Task: estimate the r2SCAN+rVV10 result for a cluster of 4 In atoms on a 4H-SiC(0001) surface whose top-layer Si atoms are each terminated by a single H (lowest in energy among the flat-lying isomers).
Answer: min. d(In–In), intracluster 2.96 angstrom, shortest interatomic distance to H in the surface 2.32 angstrom, sum of the Bader charges of the cluster atoms 0.20 e, Hirshfeld-partitioned net spin moment on the supported cluster 0.0 Bohr magnetons and cluster–support adhesion energy, E_adh (gas-phase cluster fixed in the adsorbed geometry as reference, positive for binding) 0.75 eV

Q: What does r2SCAN+rVV10 give for a 6-atom In cluster on monolayer 1T-PtSe2 (lowest heaped or upright form)?
A: The min. d(In–In), intracluster is 2.94 angstrom, the shortest interatomic distance to Se in the surface is 2.80 angstrom, the sum of the Bader charges of the cluster atoms is 1.41 e, the Hirshfeld-partitioned net spin moment on the supported cluster is 0.0 Bohr magnetons and the cluster–support adhesion energy, E_adh (gas-phase cluster fixed in the adsorbed geometry as reference, positive for binding) is 3.42 eV.

Q: What does r2SCAN+rVV10 give for a 3-atom In cluster on bare Ge(100), with buckled dimers (p(2×2)) (lowest heaped or upright form)?
A: The min. d(In–In), intracluster is 2.96 angstrom, the shortest interatomic distance to Ge in the surface is 2.67 angstrom, the sum of the Bader charges of the cluster atoms is 0.76 e, the Hirshfeld-partitioned net spin moment on the supported cluster is 0.0 Bohr magnetons and the cluster–support adhesion energy, E_adh (gas-phase cluster fixed in the adsorbed geometry as reference, positive for binding) is 4.07 eV.

Q: What does r2SCAN+rVV10 give for In_4 adsorbed on pristine rutile TiO2(110) (energetically best mounded or standing shape) (remark: depends on the slab's thickness)?
A: The min. d(In–In), intracluster is 3.05 angstrom, the shortest interatomic distance to O in the surface is 2.12 angstrom, the sum of the Bader charges of the cluster atoms is 2.82 e, the Hirshfeld-partitioned net spin moment on the supported cluster is 0.0 Bohr magnetons and the cluster–support adhesion energy, E_adh (gas-phase cluster fixed in the adsorbed geometry as reference, positive for binding) is 4.63 eV.